Computed values

r²SCAN gives YCa₂Ge₂Si₂ in P4̄m2 a maximum atomic magnetic moment μ_max of 0.05 Bohr magnetons, a μ_0M of 0.04 T, a magnitude of the spin polarisation of the Fermi-level density of states of 4 % and an energy advantage of parallel spin alignment over the best alternative arrangement of 3 meV per magnetic atom.

As measured, Mn0.5Cr0.5O2 (alloy, orthorhombically distorted rutile, CaCl2 type, Pnnm) has a saturation moment per atom of 0.107 μB. r2SCAN+U gives CrMnO₄ in Pc a maximum atomic magnetic moment μ_max of 2.68 Bohr magnetons, a μ_0M of 0.95 T and an energy advantage of parallel spin alignment over the best alternative arrangement of 13.1 meV per magnetic atom.

r2SCAN+rVV10 gives CuK₂F₄ in P2₁/c a maximum atomic magnetic moment μ_max of 0.76 Bohr magnetons, a μ_0M of 0.11 T and an energy advantage of parallel spin alignment over the best alternative arrangement of 0.0 meV per magnetic atom.

r²SCAN predicts that Eu₃CaN₂Br₂ in Cm has a maximum atomic magnetic moment μ_max of 6.68 Bohr magnetons, a μ_0M of 1.39 T, a magnitude of the spin polarisation of the Fermi-level density of states of 100 % and an energy advantage of parallel spin alignment over the best alternative arrangement of 2 meV per magnetic atom.

r2SCAN+rVV10 predicts that CaLaNiO4 in I4mm (remark: the magnetic order is undecided) has a maximum atomic magnetic moment μ_max of 0.96 Bohr magnetons, a μ_0M of 0.14 T, a magnitude of the spin polarisation of the Fermi-level density of states of 100 % and an energy advantage of parallel spin alignment over the best alternative arrangement of 2 meV per magnetic atom.

PBE predicts that Fe₅Ta₄Si₃ in Amm2 has a maximum atomic magnetic moment μ_max of 1.57 Bohr magnetons, a μ_0M of 0.17 T, a magnitude of the spin polarisation of the Fermi-level density of states of 18 % and an energy advantage of parallel spin alignment over the best alternative arrangement of -13 meV per magnetic atom.

r²SCAN gives Pt₂FeMn in P4/mmm a maximum atomic magnetic moment μ_max of 3.93 Bohr magnetons, a μ_0M of 0.00 T, a magnitude of the spin polarisation of the Fermi-level density of states of 0.0 % and an energy advantage of parallel spin alignment over the best alternative arrangement of -81 meV per magnetic atom.

In experiments on PdNiF6 (R-3), the saturation moment per atom is 0.177 μB (LiSbF6 type, 4.2 K, magnetization vs 1/H). r2SCAN+U gives PdNiF₆ in R3̄ a maximum atomic magnetic moment μ_max of 1.73 Bohr magnetons, a μ_0M of 0.25 T and an energy advantage of parallel spin alignment over the best alternative arrangement of 1 meV per magnetic atom.

r²SCAN gives Ni₃Li₂F₁₂ in P312 (remark: the magnetic order is undecided) a maximum atomic magnetic moment μ_max of 1.61 Bohr magnetons, a μ_0M of 0.14 T and an energy advantage of parallel spin alignment over the best alternative arrangement of 0.0 meV per magnetic atom.

r2SCAN+U gives KCoO2 in Pna21 a maximum atomic magnetic moment μ_max of 2.69 Bohr magnetons, a μ_0M of 0.00 T and an energy advantage of parallel spin alignment over the best alternative arrangement of -264 meV per magnetic atom.

r²SCAN gives Pd₂RhTi₃Si₃ in Amm2 a maximum atomic magnetic moment μ_max of 0.09 Bohr magnetons, a μ_0M of 0.03 T, a magnitude of the spin polarisation of the Fermi-level density of states of 12 % and an energy advantage of parallel spin alignment over the best alternative arrangement of 1 meV per magnetic atom.

r2SCAN+rVV10 gives Co3VSe4 in R3m a maximum atomic magnetic moment μ_max of 1.77 Bohr magnetons, a μ_0M of 0.00 T and an energy advantage of parallel spin alignment over the best alternative arrangement of -25 meV per magnetic atom.

PBE gives CrNaCs₂Br₆ in Fm3̄m a maximum atomic magnetic moment μ_max of 2.80 Bohr magnetons, a μ_0M of 0.00 T and an energy advantage of parallel spin alignment over the best alternative arrangement of -2 meV per magnetic atom.

r²SCAN predicts that VNiF₄ in Cmmm has a maximum atomic magnetic moment μ_max of 2.18 Bohr magnetons, a μ_0M of 0.17 T and an energy advantage of parallel spin alignment over the best alternative arrangement of -72 meV per magnetic atom.

r²SCAN gives Mg2VMoO6 in R3 a maximum atomic magnetic moment μ_max of 1.35 Bohr magnetons and an energy advantage of parallel spin alignment over the best alternative arrangement of 11 meV per magnetic atom.

r²SCAN predicts that AgRb₂F₄ in I4/mmm has a maximum atomic magnetic moment μ_max of 0.56 Bohr magnetons, a μ_0M of 0.09 T and an energy advantage of parallel spin alignment over the best alternative arrangement of 0.0 meV per magnetic atom.